We ran r2SCAN on an In atom (with a share of the trapped electrons; neighbours O at 2.05, 2.10, 2.15 and 2.22 Å; nearest metal In at 2.81 Å; 5.82 Å from the defect) at an O vacancy holding one H (charge -1; as H on metal; the missing O was bonded to 2 Ga and 1 Zn; nearest metals Ga at 1.8 Å, Zn at 2.0 Å, Ga at 2.8 Å, Zn at 3.1 Å and Zn at 3.6 Å) in low-density amorphous InGaZnO4 (5.24 g/cm³) (remark: not checked against measurements; a learned potential made the glass; it may ionize in a larger cell; metals trap two of the electrons, and in HSE06 such forms are almost never as stable as charge +1; without the cell's charged background, about 0.2 eV higher per unit of positive charge; with the core hole its sign may differ) and found that its initial-state In 1s core-level shift (CLS) from the mean In binding energy in the defect-free film is -0.32 eV and its initial-state ΔBE(In 1s) vs. the same atom without the defect is -0.29 eV.